DFT results

Crystal	Space group	System	Method	Remark	Formation energy [eV]
Sr3Cu2Sn7	P2/m	neutral Sr-site vacancy (next to 4 Cu and 10 Sn), 24-atom supercell, elemental reference states	optB88-vdW	doubtful: it includes the strain energy of another functional's geometry	2.70